Formula; Case; Functional; Remark; P–O distance for the scissile bond (attacked to departing atom) [Å]; r(P_attacked–N_molecule) [Å]; Distance between the N of the molecule and the transferred H [Å]; O(leaving)–H(transferred) distance [Å]
phosphosilicate glass (P/Si molar ratio 0.125, simulated as Si₃₂P₄O₇₄); reaction P-O + NH3 → P-NH2 + H-O of one molecule with one P-O bond, post-reaction structure for one representative 1.56 Å bond, target P linked to 4 O, leaving-group O linked to 1 P and 1 Si at 143° to that bond; r2SCAN+rVV10; the glass is a bond-switching model; 3.12; 1.62; 3.94; 0.99